Calculated properties

r²SCAN+rVV10 gives PdGa2Br8 (palladium gallium bromide) (space group #12) a second-order elastic constant C44 of 3.7 GPa, a second-order elastic constant C55 of 11.3 GPa, a second-order elastic constant C66 of 4.2 GPa, a second-order elastic constant C15 of 6.6 GPa, a second-order elastic constant C25 of 0.0 GPa and a second-order elastic constant C35 of 1.8 GPa.
r²SCAN+rVV10 predicts that NH4LiPO3F (space group P21/c) has a second-order elastic constant C11 of 91.2 GPa, a second-order elastic constant C12 of 38.3 GPa, a second-order elastic constant C13 of 36.9 GPa, a second-order elastic constant C22 of 71.1 GPa, a second-order elastic constant C23 of 30.7 GPa and a second-order elastic constant C33 of 60.4 GPa.
r²SCAN+rVV10 gives CeKGeSe4 (space group #4) a second-order elastic constant C44 of 10.0 GPa, a second-order elastic constant C55 of 13.1 GPa, a second-order elastic constant C66 of 13.5 GPa, a second-order elastic constant C15 of -7.8 GPa, a second-order elastic constant C25 of 0.8 GPa and a second-order elastic constant C35 of 2.3 GPa.
r2SCAN predicts that Ti2S3 (titanium sulfide) (space group #148) has a second-order elastic constant C15 of -4.0 GPa.
r2SCAN gives TiPdZn6 intermetallic (space group #123) a second-order elastic constant C11 of 199 GPa, a second-order elastic constant C12 of 62.4 GPa, a second-order elastic constant C13 of 101 GPa, a second-order elastic constant C33 of 166 GPa, a second-order elastic constant C44 of 81.4 GPa and a second-order elastic constant C66 of 49.2 GPa.
r²SCAN+U gives MgCr2O2(PO4)2 (space group P-1) a second-order elastic constant C24 of -5.8 GPa, a second-order elastic constant C25 of 14.9 GPa, a second-order elastic constant C26 of -18.6 GPa, a second-order elastic constant C34 of -21.7 GPa, a second-order elastic constant C35 of -19.5 GPa and a second-order elastic constant C36 of 1.3 GPa.
r2SCAN predicts that Ba2CoN2 (barium cobalt nitride) (space group #139) has a second-order elastic constant C11 of 90.9 GPa, a second-order elastic constant C12 of 39.3 GPa, a second-order elastic constant C13 of 45.9 GPa, a second-order elastic constant C33 of 127 GPa, a second-order elastic constant C44 of 21.2 GPa and a second-order elastic constant C66 of 39.2 GPa.
r2SCAN gives Ca2TeO5 (space group C2/c) a second-order elastic constant C11 of 162 GPa, a second-order elastic constant C12 of 73.9 GPa, a second-order elastic constant C13 of 103 GPa, a second-order elastic constant C22 of 174 GPa, a second-order elastic constant C23 of 41.6 GPa and a second-order elastic constant C33 of 232 GPa.
r2SCAN predicts that YMgIr intermetallic (space group #62) has a second-order elastic constant C11 of 156 GPa, a second-order elastic constant C12 of 80.8 GPa, a second-order elastic constant C13 of 62.2 GPa, a second-order elastic constant C22 of 138 GPa, a second-order elastic constant C23 of 83.6 GPa and a second-order elastic constant C33 of 152 GPa.
r2SCAN gives Sr4RhPd intermetallic (space group #15) a second-order elastic constant C44 of 11.4 GPa, a second-order elastic constant C55 of 14.3 GPa, a second-order elastic constant C66 of 4.6 GPa, a second-order elastic constant C15 of 4.2 GPa, a second-order elastic constant C25 of 3.8 GPa and a second-order elastic constant C35 of 1.0 GPa.
r²SCAN+rVV10 predicts that C12H26Br2CaN6O8 (space group #2) has a second-order elastic constant C44 of 8.6 GPa, a second-order elastic constant C55 of 10.3 GPa, a second-order elastic constant C66 of 9.2 GPa, a second-order elastic constant C14 of -1.8 GPa, a second-order elastic constant C15 of -1.7 GPa and a second-order elastic constant C16 of 1.8 GPa.
r2SCAN gives Sc2VRu3 intermetallic (space group #65) a second-order elastic constant C44 of 69.5 GPa, a second-order elastic constant C55 of 69.9 GPa and a second-order elastic constant C66 of 122 GPa.